Relaxed structures from a DFT study of interstitial Mo in MgZn3Se4 (P-43m)

They can include metastable forms and reference structures, such as a clean host or a free molecule. Learned potentials proposed many of the starting structures, and made any amorphous part.

A periodic cell (Mg6MoSe24Zn18, charge +2, net moment 4 μB), relaxed in DD-RSH-CAM:
49
Lattice="-5.7376 -5.7376 5.7376 -5.7376 5.7376 5.7376 -5.7376 0 -11.4751" pbc="T T T"
Se -7.236 -1.497 -9.917
Se -7.275 1.464 -7.122
Zn -8.958 -2.755 -5.868
Mg -5.803 -0.007 -5.714
Zn -8.684 2.924 -5.723
Se -10.174 -4.315 -4.275
Se -7.219 -1.604 -4.292
Se -10.028 1.479 -4.23
Zn -11.638 -2.892 -2.864
Zn -8.596 -0.006 -2.893
Zn -2.842 0.061 -2.916
Zn -11.532 2.821 -2.807
Se -9.95 -1.593 -1.615
Se -7.161 1.471 -1.558
Se -4.173 -1.367 -1.393
Se -13.007 1.422 -1.291
Se -10.113 4.159 -1.321
Mg -11.233 -0.14 -0.155
Zn -8.597 -2.902 -0.052
Mg -0.142 -0.063 -0.013
Mg -5.751 0.044 -0.014
Zn -8.486 2.837 -0.005
Se -10.038 -4.269 1.403
Se -7.207 -1.482 1.368
Se -12.951 -1.3 1.448
Mo -12.992 1.443 1.445
Se -9.93 1.414 1.42
Se -4.299 1.49 1.448
Se -7.186 4.317 1.429
Zn -5.806 -2.892 2.813
Zn -11.424 -2.814 2.84
Zn -5.761 2.876 2.85
Zn -8.532 -0.049 2.87
Zn -2.907 0.05 2.861
Zn -11.158 2.95 2.945
Zn -14.647 -0.15 2.995
Se -12.909 1.428 4.136
Se -9.989 -1.448 4.249
Se -4.45 -1.346 4.194
Se -7.223 -4.245 4.278
Se -7.222 1.489 4.263
Se -4.357 4.278 4.308
Zn -8.627 -2.849 5.743
Mg -11.435 -0.013 5.699
Mg -5.812 0.073 5.786
Zn -8.59 2.845 5.785
Se -7.254 -1.416 7.226
Se -10.033 1.456 7.209
Zn -8.703 -0.035 8.648

A periodic cell (Mg6MoSe24Zn18, net moment 4 μB), relaxed in DD-RSH-CAM:
49
Lattice="-5.7376 -5.7376 5.7376 -5.7376 5.7376 5.7376 -5.7376 0 -11.4751" pbc="T T T"
Se -7.189 1.372 -7.299
Zn -8.617 -2.73 -5.832
Zn -8.579 2.738 -5.823
Mg -11.47 -0.019 -5.722
Mg -5.745 0.006 -5.74
Se -10.341 -3.963 -4.588
Se -7.178 -1.472 -4.298
Se -9.995 1.451 -4.295
Zn -8.552 0.006 -2.918
Zn -2.905 -0.045 -2.9
Zn -11.386 2.93 -2.906
Zn -11.528 -2.792 -2.798
Zn -5.673 2.805 -2.782
Se -9.917 -1.469 -1.523
Se -4.294 -1.485 -1.468
Se -12.894 1.493 -1.477
Se -7.208 1.451 -1.445
Se -10.012 4.231 -1.362
Se -7.159 -4.238 -1.321
Mg -11.32 0.009 -0.081
Mg -0.145 0.008 -0.1
Mg -5.742 -0.019 -0.015
Zn -8.614 -2.847 0.063
Zn -8.602 2.832 0.057
Mo -14.328 0.023 0.551
Se -12.608 -1.76 1.169
Se -4.291 1.477 1.408
Se -10.014 -4.308 1.46
Se -7.21 -1.419 1.48
Se -10.017 1.446 1.505
Se -7.186 4.251 1.479
Zn -2.874 -0.006 2.745
Zn -5.768 -2.851 2.871
Zn -8.61 0.002 2.9
Zn -11.518 2.83 2.885
Zn -5.765 2.806 2.857
Zn -14.314 0.018 3.046
Se -7.291 -4.255 4.198
Se -4.296 -1.374 4.181
Se -10.023 -1.435 4.307
Se -7.198 1.442 4.307
Se -4.293 4.26 4.268
Zn -8.597 -2.841 5.738
Zn -8.631 2.845 5.729
Mg -11.461 -0.004 5.801
Se -7.236 -1.417 7.218
Se -10.027 1.482 7.233
Se -7.19 4.236 7.156
Zn -8.621 0.036 8.613

A periodic cell (Mg6MoSe24Zn18, charge +1, net moment 3 μB), relaxed in DD-RSH-CAM with forces of up to 0.14 eV/Å left:
49
Lattice="-5.7376 -5.7376 5.7376 -5.7376 5.7376 5.7376 -5.7376 0 -11.4751" pbc="T T T"
Se -7.236 -1.51 -9.935
Se -7.284 1.464 -7.114
Zn -8.887 -2.734 -5.951
Mg -5.795 0.002 -5.702
Mg -11.515 0.057 -5.674
Zn -8.668 2.935 -5.706
Se -7.154 -1.529 -4.217
Se -10.008 1.476 -4.23
Se -10.227 -4.422 -4.133
Zn -8.587 -0.011 -2.867
Zn -2.866 0.042 -2.907
Zn -11.603 -2.88 -2.817
Zn -11.521 2.811 -2.81
Se -9.984 -1.532 -1.542
Se -7.149 1.489 -1.542
Se -4.188 -1.419 -1.416
Se -12.94 1.353 -1.388
Se -10.119 4.112 -1.267
Zn -8.594 -2.904 -0.069
Mg -11.278 -0.051 -0.066
Mg -0.112 -0.062 0.004
Mg -5.734 0.022 -0.041
Zn -8.48 2.81 0.041
Mo -13.283 1.554 1.329
Se -10.034 -4.248 1.416
Se -7.193 -1.486 1.368
Se -13.001 -1.27 1.441
Se -4.297 1.488 1.43
Se -7.171 4.336 1.428
Se -9.888 1.406 1.472
Zn -5.794 -2.912 2.789
Zn -11.464 -2.775 2.808
Zn -2.884 0.06 2.84
Zn -5.749 2.887 2.845
Zn -8.502 -0.052 2.885
Zn -11.23 2.917 2.88
Zn -14.621 -0.192 3.069
Se -12.96 1.455 4.102
Se -9.995 -1.444 4.245
Se -4.443 -1.347 4.165
Se -7.209 -4.263 4.269
Se -7.182 1.482 4.278
Se -4.339 4.284 4.295
Mg -11.475 0.025 5.645
Zn -8.62 -2.857 5.719
Zn -8.59 2.839 5.772
Se -7.23 -1.453 7.205
Se -10.03 1.431 7.181
Zn -8.666 -0.044 8.622
